DFT results

compound & space group & case & theory & remark & result \\
\hline
Tl$_2$ZnMgF$_6$ & Fm$\bar{3}$m, No. 225 & - & DFT (PBEsol) & - & ε$_s$ 18.4 \\
Y2Zr3Zn2 & R3m & - & PET-MAD-S 1.6 (machine-learned potential) & - & VRH shear modulus G 31.05 GPa; aggregate Young's modulus Y (VRH) 80.88 GPa; elastic stiffness c11 126.8 GPa; elastic stiffness c12 50.57 GPa; elastic stiffness c13 33.62 GPa; elastic stiffness c33 125.2 GPa \\
AlScN$_2$ & R$\bar{3}$m, No. 166 & - & DFT (PBEsol) & - & B$_0$ 232 GPa \\
Zr4PdPt3Ge4 & P-43m & - & hybrid DFT (HSE06) & without LO-TO splitting & highest phonon wavenumber at q = 0 (without LO–TO splitting) 246 cm-1 \\
In$_2$ScYN$_4$ & P4mm, No. 99 & +2% (001) biaxial strain, out-of-plane dimension fixed & DFT (PBEsol) & - & calculated lowest direct band-gap energy E$_{dir}$ 0.642 eV \\
PtClBr$_3$ & Cc, No. 9 & - & DFT (r2SCAN) & - & CBM effective mass 2.15 mₑ \\
AlGaInSbP$_4$ & Pm, No. 6 & - & DFT-LDA & - & cell volume per atom 22.4 Å³ per atom \\
WLiRbO$_4$ & I$\bar{4}$, No. 82 & - & DFT (PBEsol) & - & CBM effective mass 0.67 mₑ \\